Simulation summary

Calculations on the reaction O2* → 2 O* on Rh(111) precovered with 2.0 CH2CHCH2 per nm² (1.01 nm² cell) with harmonic transition-state theory on RPBE//rev-vdW-DF2 yield a log10(k$_{f}$/s⁻¹) at 200 °C of 12.1, a log10(k$_{f}$/s⁻¹) at 300 °C of 12.3, a log10(k$_{f}$/s⁻¹) at 400 °C of 12.4 and a 300 °C reverse rate constant per site at unit coverages, log10(k/s⁻¹) of -10.0. With RPBE//rev-vdW-DF2, we obtain for the reaction RuO(C2H5)F3* → RuO(C2H4)F3* + H* on Ru(0001) an activation energy from the adsorbed reactant of 1.00 eV. With LAK ΔSCF on r2SCAN geometries, we obtain for an In atom (with a share of the trapped electrons; neighbours O at 2.15, 2.15 and 2.22 Å; nearest metal Zn at 2.67 Å; 3.53 Å from the defect) at interstitial H (charge -1; as a hydroxyl; nearest metals Zn at 2.4 Å, In at 2.5 Å, Zn at 2.5 Å, Zn at 2.9 Å and Ga at 3.1 Å) in a-InGaZnO$_{4}$ at a low density of 4.75 g/cm³ (remark: not checked against measurements; a learned potential made the glass; metals trap two of the electrons, and in HSE06 such forms are almost never as stable as charge +1; without the cell's charged background, about 0.2 eV higher per unit of positive charge) an In 3d chemical shift in binding energy, referenced to the average of all In sites in the defect-free film of -0.25 eV. Calculations on an O vacancy (charge +1; the missing O was bonded to 3 Ga; nearest metals Ga at 1.8 Å, Ga at 1.8 Å, Ga at 2.4 Å, Ga at 3.3 Å and Zn at 3.4 Å) in a-In–Ga–Zn–O with cation ratio In:Ga:Zn = 1:2:1 with HSE06 on r2SCAN geometries (remark: not checked against measurements; a learned potential made the glass; this form is never the stable one in HSE06) yield an In, Ga and H hyperfine-induced ESR width (SD of the full spectrum about its centre) of 52.6 mT, a square root of the second central moment of the full EPR spectrum due to In, Ga and H hyperfine interactions without the nucleus contributing most of 19.9 mT and a spin participation number divided by the number of atoms in the cell (N ≈ 170) of 0.041. With LC-ωPBE-D3(BJ)/SMD//B3LYP-D4 with no outer waters, we obtain for the aqueous conversion of [Ni(H3SiO4)2(H2O)4] (octahedral, triplet, ligand bound by 1 O and 1 OH, protonated at O ×5 and coordinated O) to [Ni(H3SiO4)2(H2O)3] (square pyramidal, triplet, ligand bound by 2 O, protonated at O ×6) (balanced by liquid water; ligand, in any protonation state: silicate) (remark: not checked against measurements) a ΔG°(25 °C) of 9.7 kJ/mol. Calculations on the surface ring cyclo[C(CH$_{3}$)CH$_{2}$CH$_{2}$CH$_{2}$CH] on Si-terminated PtSi(011) (in the setting with b < a < c) with rev-vdW-DF2 yield a change in zero-point energy upon adsorption of 0.04 eV, a Bader charge on the adsorbate (net) of -1.08 e, an adsorption-induced work function change at a coverage of one adsorbate per 1.58 nm² of -0.44 eV and a highest harmonic wavenumber of the adsorbate of 2991 cm-1. With rev-vdW-DF2, we obtain for SiH3SiH2 adsorbed on Mo(110) precovered with 5.3 Br per nm² (1.12 nm² cell) (remark: this method missed its lab check on clean surfaces; the layer rearranges into a higher form than its reference, and a lower one may exist; an adsorbed state may be short-lived) a formation energy relative to SiH$_{4}$(g) and H$_{2}$(g) of -1.67 eV and a ΔΔE_ads vs. clean surface (positive = weaker binding) of 0.58 eV. With r2SCAN-D4//ωB97X-D3(BJ), we obtain for the formation of the MoS$_{2}$⁺/S⁻ ion pair in electron collisions with free MoS$_{3}$ molecules (remark: not checked against measurements; the double hybrid and the other functionals disagree) a reaction threshold energy from thermochemistry at 0 K of 10.36 eV. With rev-vdW-DF2, we obtain for EtI adsorbed on TiN(111), with a full layer of NH in the places of the next N (1.08 intact molecules per nm²) (remark: not checked against measurements; an idealized termination) an adsorption energy (negative if bound) of -0.38 eV. With PBE0-D3(BJ)//ωB97X-D3(BJ), we obtain for the gas-phase dipolar dissociation e⁻ + InF$_{3}$(CO) → InF$_{3}$⁻ + CO⁺ + e⁻ (remark: not checked against measurements) a reaction threshold energy from thermochemistry at 0 K of 11.97 eV. With DFT (r2SCAN), we obtain for Cu hopping between interstitial positions in tungsten disilicide [I4/mmm, No. 139] a Cu magnetic moment at the saddle point of 0.0 μB, a transition-state relaxation volume of 21.2 Å³, a closest Cu-Si contact in the saddle-point configuration of 2.05 angstrom and a closest Cu-W contact in the saddle-point configuration of 2.37 angstrom. Calculations on a Si atom (bonded to 3 Si at 2.34 to 2.39 Å and 1 As at 2.42 Å; bonded to the added As; 2.0 Å into the Si0.75Ge0.25 from the interface) at a Si dangling bond (backed by three Si) with As in place of the Si (charge 0; 0.6 Å into the Si0.75Ge0.25 from the interface) in a stack of SiO2 on Si0.75Ge0.25(001) strained to Si with PBEsol ΔSCF on HSE06 geometries (remark: atoms' shifts narrowly missed their lab check; one small model of the interface; the alloy is an ordered stand-in; the frozen core made Si's shifts 12% too large in test molecules) yield an E$_{B}$(Si 2p, with defect) − E$_{B}$(Si 2p, same atom without defect) of 0.23 eV, an initial-state contribution to the Si 2p core-level shift relative to the same atom without the defect of 0.29 eV and a final-state component of the Si 2p CLS vs. the same atom in the defect-free cell of -0.06 eV. Calculations on the wet-etch step in which aqueous HF cleaves the Ge-H bond of SiGe (modeled as the cluster Ge(SiH$_{3}$)$_{2}$F-H) (adduct-free direct alternative to the lowest reaction path identified, at 1 M etchant with 3 more explicit waters) with ωB97M-V/C-PCM//B3LYP-D4 (remark: this method missed its lab check; ωB97M-V's barriers for Ge and SiGe are far above those from measured etch rates) yield a Gibbs free energy barrier at 25 °C (largest rise from the reactants or any preceding minimum) of 136.1 kJ/mol. With B3LYP-D4/C-PCM, we obtain for the first intermediate in the aqueous cleavage of the Mo-O bond of MoO2(OH)-OMoO2OH (a cluster model of MoO3) by HF2⁻ (3 further explicit waters, etchant at 1 mol/L, a path on which the metal first binds the new group; at this point: with the bond whole and a new group other than water on the metal) a Mo-O bond distance (bond to the leaving group) of 1.897 angstrom, a Mo-F bond length (entering group) of 1.940 angstrom and an entering group–reaction centre–leaving group bond angle of 154 °. Calculations on the gas-phase dissociation Sn(O)Me → SnMe + O with ωB97M-V//ωB97X-D3(BJ) (remark: not checked against measurements) yield an energy required to break the bond at T = 0 K of 3.61 eV. With HSE06 on r2SCAN geometries, we obtain for an O atom (bonded to 2 In and 1 Ga; 3.57 Å from the defect) at interstitial H (charge -1; as a hydroxyl; nearest metals Ga at 2.5 Å, In at 2.6 Å, Ga at 2.8 Å, In at 3.2 Å and In at 3.3 Å) in amorphous In-Ga oxide (In:Ga = 1:1) (remark: such values missed their lab check; a learned potential made the glass; metals trap two of the electrons, and in HSE06 such forms are almost never as stable as charge +1) a ¹⁷O NMR quadrupolar coupling parameter C_Q of 6.10 MHz. Calculations on an isolated pair of neutral Be and Br atoms (lowest electronic state found, spin-unrestricted) with scalar-relativistic r2SCAN yield a N$_{α}$ − N$_{β}$ at R = 1.4 Å of 1, a N$_{α}$ − N$_{β}$ at R = 1.5 Å of 1 and a N$_{α}$ − N$_{β}$ at R = 1.6 Å of 1. With r2SCAN-D4//ωB97X-D3(BJ), we obtain for the gas-phase dissociative ionization e⁻ + Ru(EtCp)2 → Ru(EtCp) + EtCp⁺ + 2 e⁻ (remark: not checked against measurements; a ground state's spin is unsure) a reaction threshold energy from thermochemistry at 0 K of 13.57 eV. Calculations on the Mo monomer on Co(0001) with a quarter of the first-layer atoms replaced by Ta with RPBE (remark: the added element's arrangement is assumed) yield a nearest-neighbor Co distance at the saddle point of the minimum-barrier hop of 2.10 angstrom, a z$_{TS}$ − z$_{top}$(clean) for the lowest-barrier hop of 1.54 angstrom, a q$_{Bader}$ at the saddle point of the easiest hop of 0.14 e and an unsigned Hirshfeld spin moment of the adatom in the transition state for the easiest hop of 0.63 μB. With rev-vdW-DF2 with HSE06 band edges, we obtain for Ga-site Al in gallium nitride (chemical potentials referenced to the elemental phases) (remark: not checked against measurements) a formation energy with the Fermi level at midgap of -1.92 eV and an energetically most favorable charge state, Fermi level halfway between VBM and CBM of 0.00 e. Calculations on a Zn atom (bonded to 3 O; 3.81 Å from the defect) at an O vacancy (charge 0; the missing O was bonded to 3 In and 1 Zn; nearest metals Zn at 1.7 Å, In at 1.8 Å, In at 2.2 Å, In at 2.6 Å and Zn at 3.5 Å) in amorphous In-Ga-Zn oxide (In:Ga:Zn = 2:1:1) with DFT (r2SCAN) (remark: such values missed their lab check; a learned potential made the glass) yield an electric quadrupole interaction constant C_Q(⁶⁷Zn) of 56.8 MHz and an electric field gradient asymmetry parameter of 0.38. Calculations on the reaction AlMe2(OiPr) → C5H12AlO* + H* (by C-H scission; AlMe2(OiPr) = isopropoxodimethylaluminium) on Cu (111), bare (A = 0.88 nm², P = 10 Pa) with transition-state theory on rev-vdW-DF2//r2SCAN+rVV10 (remark: this method missed its lab check on sticking probabilities; assumes that the H is carried off) yield a log10(r$_{net}$ / s⁻¹) per site at 150 °C, competing reactions neglected of 3.9, a log10(r$_{net}$ / s⁻¹) per site at 250 °C, competing reactions neglected of 3.1, a log10(r$_{net}$ / s⁻¹) per site at 350 °C, competing reactions neglected of 2.4 and a log10(r$_{net}$ / s⁻¹) per site at 450 °C, competing reactions neglected of 1.9. Calculations on an ordered monolayer of the carboxylic acid C12H24O3 (R-COOH → RCOO* + H*, R = 11-hydroxyundecyl, H* on a surface anion) on pristine m-HfO$_{2}$(-111) (2.29 molecules per square nanometre, with 1 in the computational cell) with BEEF-vdW on rev-vdW-DF2 geometries (remark: this kind of calculation missed its lab check; such changes were mostly too negative) yield a WF shift vs. uncoated substrate (flat-band vacuum-level step) of -1.97 eV. Calculations on the reaction Si-H* + SiHCl3 → Si-SiCl3* + H2 on H–Si(110) (every top-layer Si singly H-terminated) (surface cell area 1.25 nm²) with HSE06-D3(BJ)//r2SCAN+rVV10 (remark: not checked against measurements) yield a ΔE, separated reactants → adsorbed products of -0.29 eV, a reaction energy including product desorption, relative to the separated reactants of -0.22 eV and a product desorption energy of 0.07 eV. With rev-vdW-DF2, we obtain for substitutional C on the Se site in freestanding 2H-MoSe$_{2}$ monolayer (remark: a lower bound, as the guest's own compounds aren't counted; not checked against measurements) a neutral-defect formation energy (molybdenum-rich, C from graphite) of 2.18 eV and a neutral-defect formation energy (selenium-rich, C from graphite) of 3.10 eV. With RPBE//rev-vdW-DF2, we obtain for the reaction Ru(EtCp)2(g) + 1/2 [AlCl3]2(g) + 13/2 H2(g) → RuAl(s) + 7 C2H4(g) + 3 HCl(g) (remark: this method missed its lab check, putting depositions too far uphill) a ZPE-uncorrected reaction energy (electronic energies only) of 3.07 eV, a Gibbs free energy change at 200 °C for gaseous reactants and products each at 1 bar of 1.04 eV, a Gibbs free energy change at 300 °C for gaseous reactants and products each at 1 bar of 0.51 eV and a Gibbs free energy change at 400 °C for gaseous reactants and products each at 1 bar of 0.02 eV. Calculations on the reaction CoCp2* → Co(cyclo[CCHCHCHCH])(Cp)* + H* on Co/Si-terminated CoSi(100) with r2SCAN+rVV10//rev-vdW-DF2 (remark: the same calculation in rev-vdW-DF2 missed its lab check; the energy of spin polarization is rev-vdW-DF2's; the slab's lower magnetic state isn't used) yield an activation energy from the adsorbed reactant of 0.09 eV. Calculations on an isolated neutral Ag–Ba atom pair (spin treatment: unrestricted, state: lowest found) with scalar-relativistic Hartree-Fock (remark: unlike r2SCAN's) yield a N$_{α}$ − N$_{β}$ at R = 0.6 Å of 5, a N$_{α}$ − N$_{β}$ at R = 0.7 Å of 5, a N$_{α}$ − N$_{β}$ at R = 1.3 Å of 3, a N$_{α}$ − N$_{β}$ at R = 1.4 Å of 3, a N$_{α}$ − N$_{β}$ at R = 1.5 Å of 3 and a N$_{α}$ − N$_{β}$ at R = 1.6 Å of 3. Calculations on tetragonal (P42/nmc) HfO2 with In on 18.8% of the cation sites and compensating vacancies on 4.69% of the O sites (stress-free, one quasi-random Hf26In6O61 cell) with DFT-PBEsol (remark: not checked against measurements; the tetragonal cell is distorted, and is tetragonal only on average) yield an average ion-clamped dielectric constant ε$_{∞}$ of 5.09. Calculations on the [MoO$_{2}$(C$_{9}$H$_{6}$NO)(OH)(H$_{2}$O)] species in an aqueous medium (distorted octahedral, singlet, ligand bound by 1 phenolic O and 1 ring N; ligand, in any protonation state: 8-hydroxyquinolinate) with B3LYP-D4/C-PCM with no outer waters yield a highest normal-mode frequency (harmonic) of 3830 cm-1. With r2SCAN+rVV10, we obtain for single Au atom on freestanding 1H-MoSe$_{2}$ monolayer with one Se vacancy in the top Se layer (adatom arriving from the upper side, at its relaxed position, 80-atom periodic layer) an E$_{HOMO}$ vs. vacuum level on the side with the atom of -4.70 eV and an ε$_{LUMO}$ relative to E$_{vac}$ on the atom's side of -4.40 eV. Calculations on gaseous TaHCl4⁻ (doublet, anion of: tetrachlorohydridotantalum) with ωB97X-D3(BJ) yield a lowest Hirshfeld spin population among the chlorine atoms of 0.01 and a highest Cl Hirshfeld spin population of 0.08.